DFT results

At the r2SCAN meta-GGA level, interstitial Cl in Cu2Al3 in P-3m1 (having pushed one Cu off its site) shows a distance from the Cl defect atom to the nearest Cu site of the perfect lattice of 1.12 Å.